Computed values

Cd3Zn2S3Se2 (space group P1) by Stillinger-Weber (force field) -> mean atomic volume 23.8 Å³ per atom
L10 FePd (space group P4/mmm), (110) surface, 7.7 Å film by GGA-PBE -> net spin moment 1.71 μB per atom
CoFe (space group P21/m) by GGA-PBE -> D(E) averaged from about 0.2 eV below to about 0.2 eV above E_F 0.856 states/eV per atom, ⟨v_F⟩ 3.333 10⁵ m/s, DOS spin polarization near E_F -65.00 %, maximum atom-resolved spin moment 2.662 Bohr magnetons; vs observed: Fe0.5Co0.5 (alloy): ordered moment 2.9 μB (for Fe, neutron diffraction)
ScCrC2 (11-20) (space group P63/mmc), thickness t = 6.5 Å by GGA-PBE (remark: doubtful) -> workfunction 3.77 eV